## trigonal BaAlGeH (P3m1)
r2SCAN results
max. EO coefficient rij: 7.37 pm/V
largest EO figure of merit n³r: 245 pm/V
maximum n³r/ε with ε along the applied field: 13.8 pm/V

## triclinic BaCu₂GeSeS₃ (P1), CB electrons
r²SCAN with spin–orbit coupling results
remark: The undoped crystal's own electrons and holes change the coefficient by 10 μV/K or more up to 10¹⁸ per cm³ at 900 K, and the second set's often at heavier doping and lower temperature too. Those values hang on the gap, and on giving electrons and holes the same relaxation time. r2SCAN usually makes a gap too narrow. HSE06 gives these bands a gap of 1.60 eV
thermoelectric power at 600 K and a carrier density of 1e+18 cm⁻³: -484 uV/K
thermoelectric power at 600 K and a carrier density of 1e+19 cm⁻³: -289 uV/K
thermoelectric power at 600 K and a carrier density of 1e+20 cm⁻³: -118 uV/K

## monoclinic LaBi₅O₉ (Cm)
r²SCAN and r²SCAN+rVV10 results
remark: has imaginary modes
ε∞: 6.05
real part of the refractive index: 2.46
birefringence Δn: 0.075
reflectivity below the band gap: 0.178
optical polarizability: 36.9 Å³ per formula unit
frequency of the highest polar LO mode: 625 cm-1

## Sr4SeS3 (C2/m)
r²SCAN and r²SCAN+rVV10 results
static dielectric constant: 10.2

## YAlSe3 (Cmc21)
r²SCAN+rVV10 results
mass-specific isochoric heat capacity at 298 K: 0.329 J/g·K

## tetragonal ZnIn₂GeN₄ (I4̄2m)
r2SCAN results
αe: 0.265
Eb (electron polaron): 20 meV
polaron effective mass m*p (electron): 0.10 m_0
dimensionless Fröhlich hole–phonon coupling constant: 0.785
polaron binding energy for holes: 58 meV
mean longitudinal optical phonon energy: 73 meV

## Cu(HSeO3)2·2H2O (P21/c)
r²SCAN+rVV10 results
one-dimensional rms displacement of Cu atoms at 298 K: 0.111 Å
one-dimensional rms displacement of H atoms at 298 K: 0.179 Å
one-dimensional rms displacement of Se atoms at 298 K: 0.099 Å
one-dimensional rms displacement of O atoms at 298 K: 0.128 Å

## LaY(AsO4)2 (I-4)
r2SCAN results
one-dimensional rms displacement of La atoms at 0 K: 0.032 Å
one-dimensional rms displacement of Y atoms at 0 K: 0.036 Å
one-dimensional rms displacement of As atoms at 0 K: 0.033 Å
one-dimensional rms displacement of O atoms at 0 K: 0.057 Å

## monoclinic Mn(SCN)₂ (C2/m)
r²SCAN+rVV10 results
rms displacement u_rms of Mn along [100] at T = 298 K: 0.119 Å
rms vibrational amplitude of Mn in the b direction at 298 K: 0.153 Å
rms displacement of Mn along c at 298 K: 0.167 Å
rms displacement u_rms of C along [100] at T = 298 K: 0.115 Å
rms vibrational amplitude of C in the b direction at 298 K: 0.140 Å
rms displacement of C along c at 298 K: 0.143 Å

## monoclinic InAlTe₃ (Cc)
r²SCAN+rVV10 and r²SCAN results
ν of the strongest IR band: 254 cm-1
highest infrared intensity among the vibrational modes: 249 km/mol
total IR intensity: 1114 km/mol
frequency of the highest polar LO mode: 362 cm-1

## diopside (CaMgSi₂O₆), hole transport
r²SCAN with spin–orbit coupling results
thermoelectric power at room temperature and a carrier density of 1e+18 cm⁻³: 707 uV/K
thermoelectric power at room temperature and a carrier density of 1e+19 cm⁻³: 509 uV/K
thermoelectric power at room temperature and a carrier density of 1e+20 cm⁻³: 313 uV/K
thermoelectric power at room temperature and a carrier density of 1e+21 cm⁻³: 135 uV/K

## triclinic MnSb₂F₁₂ (P1̄)
r²SCAN+U+rVV10 results
mass-specific isochoric heat capacity at 298 K: 0.575 J/g·K

## monoclinic PrNbO₄ (C2/c)
r2SCAN results
average frequency weighted by the Pr partial VDOS: 144 cm-1
average frequency weighted by the Nb partial VDOS: 263 cm-1
average frequency weighted by the O partial VDOS: 424 cm-1

## pyrite-type PdN₂ (Pa3̄)
r2SCAN results
one-dimensional rms displacement of Pd atoms at 0 K: 0.035 Å
one-dimensional rms displacement of N atoms at 0 K: 0.057 Å

## orthorhombic ZnBeSe₂ (Pmc2₁)
r2SCAN results
ν of the strongest IR band: 416 cm-1
highest infrared intensity among the vibrational modes: 401 km/mol
total IR intensity: 1356 km/mol
frequency of the highest polar LO mode: 547 cm-1

## tetragonal ordered In₀.₇₅Ga₀.₂₅Te (I4̄2m)
r²SCAN+rVV10 results
remark: has imaginary modes; may be too low, without LO-TO splitting
frequency of the highest phonon mode: 208 cm-1

## monoclinic BiGaTe (Cm)
r2SCAN results
powder SHG coefficient: 39.9 pm/V
d_max for E(2ω) ∥ E(ω): 63.6 pm/V
Miller's delta: 0.059 pm/V

## hexagonal ZnMoN₂ (P6₃/mmc), for T = 600 K
r2SCAN results
median heat-carrier speed in the most thermally conductive direction: 2.9 km/s
median τ of heat-carrying phonons along the κ_max direction: 1.3 ps

## hexagonal Zr₆CuBi₂ (P6̄2m)
PBEsol with spin–orbit coupling results
intrinsic resistivity at 300 K: 68.0 μΩ·cm

## monoclinic ZnAs₂ (P2₁/c), for T = 600 K
r2SCAN results
third-order force as a percentage of the second-order force for classical thermal displacements: 24
four-phonon share of heat-carrying phonon scattering in per cent: 13
percentage contribution of tunneling to thermal conductivity: 5

## monoclinic Lu₆Ge₄O₁₇ (P2/c)
r2SCAN results
αe: 1.94
Eb (electron polaron): 122 meV
polaron effective mass m*p (electron): 0.61 m_0
dimensionless Fröhlich hole–phonon coupling constant: 6.66
mean longitudinal optical phonon energy: 61 meV

## monoclinic KAsOF₄ (P2₁/c), hole transport
HSE06 with spin–orbit coupling results
remark: The holes are so heavy that they may hop rather than move in bands, which the calculation assumes
thermoelectric power at 600 K and a carrier density of 1e+18 cm⁻³: 816 uV/K
thermoelectric power at 600 K and a carrier density of 1e+19 cm⁻³: 617 uV/K
thermoelectric power at 600 K and a carrier density of 1e+20 cm⁻³: 419 uV/K
thermoelectric power at 600 K and a carrier density of 1e+21 cm⁻³: 221 uV/K

## triclinic LaFe₂SnO₆ (P1)
r²SCAN+U results
phonon contribution to the Helmholtz free energy (T = 50 K): 60 meV atom⁻¹
phonon contribution to the Helmholtz free energy (T = 100 K): 58 meV atom⁻¹
phonon contribution to the Helmholtz free energy (T = 200 K): 49 meV atom⁻¹
phonon contribution to the Helmholtz free energy (T = 298 K): 31 meV atom⁻¹
phonon contribution to the Helmholtz free energy (T = 600 K): -61 meV atom⁻¹
phonon contribution to the Helmholtz free energy (T = 1000 K): -238 meV atom⁻¹

## tetragonal LaRh₂B₂C (I4/mmm)
r2SCAN results
pressure shift rate of the highest-frequency vibrational mode: 6.4 cm-1/GPa
mode Grüneisen parameter of the highest-frequency phonon: 1.05
minimum Grüneisen coefficient of vibrational modes with wavenumbers of at least 50 cm-1: 1.05
B: 197 GPa

## MgZnSnF6 (P312)
r2SCAN results
static dielectric constant: 20.5

## orthorhombic Sr(NO₃)₂ (Fdd2)
r2SCAN results
ν of the strongest IR band: 1364 cm-1
highest infrared intensity among the vibrational modes: 1670 km/mol
total IR intensity: 4644 km/mol
frequency of the highest polar LO mode: 1546 cm-1

## KCd(CO3)F (P-6c2)
r2SCAN results
frequency of the highest polar LO mode: 1526 cm-1

## β-Ca₃N₂, for T = 300 K
r2SCAN results
intragranular κ_lat along the a axis (grain size 100 nm): 4.7 W/m-K
lattice thermal conductivity κL of an individual 100 nm crystallite along the b axis: 4.7 W/m-K
intragrain lattice thermal conductivity along c for a grain size of 100 nm: 5.7 W/m-K

## tetragonal KMgCl₃ (P4/mbm), CB electrons
HSE06 with spin–orbit coupling results
thermoelectric power at 900 K and a carrier density of 1e+18 cm⁻³: -518 uV/K
thermoelectric power at 900 K and a carrier density of 1e+19 cm⁻³: -322 uV/K
thermoelectric power at 900 K and a carrier density of 1e+20 cm⁻³: -144 uV/K

## CdIn2SiAs4 (I-42m)
r²SCAN+rVV10 and r²SCAN results
αe: 0.082
Eb (electron polaron): 2.2 meV
polaron effective mass m*p (electron): 0.049 m_0
dimensionless Fröhlich hole–phonon coupling constant: 0.247
polaron binding energy for holes: 6.6 meV
mean longitudinal optical phonon energy: 27 meV

## γ-LiBO₂, hole transport
HSE06 with spin–orbit coupling results
thermoelectric power at room temperature and a carrier density of 1e+18 cm⁻³: 687 uV/K
thermoelectric power at room temperature and a carrier density of 1e+19 cm⁻³: 489 uV/K
thermoelectric power at room temperature and a carrier density of 1e+20 cm⁻³: 295 uV/K
thermoelectric power at room temperature and a carrier density of 1e+21 cm⁻³: 128 uV/K

## La2NiAlO6 (C2/m)
r²SCAN+U results
phonon contribution to the Helmholtz free energy (T = 50 K): 63 meV atom⁻¹
phonon contribution to the Helmholtz free energy (T = 100 K): 61 meV atom⁻¹
phonon contribution to the Helmholtz free energy (T = 200 K): 52 meV atom⁻¹
phonon contribution to the Helmholtz free energy (T = 298 K): 35 meV atom⁻¹
phonon contribution to the Helmholtz free energy (T = 600 K): -53 meV atom⁻¹
phonon contribution to the Helmholtz free energy (T = 1000 K): -226 meV atom⁻¹